monoclinic In₂Al₂BP₅ (Cm), (010) plane strained biaxially by +1.2% | GW (G0W0 from r2SCAN) | computed band gap: 1.53 eV
rhombohedral MgVBr₆ (R3̄) | DFT (PBEsol) | density of states within about 0.2 eV of the Fermi level: 0.616 states/eV per atom | spin polarisation near the Fermi level: 99.99 % | largest spin moment on one atom: 1.205 μB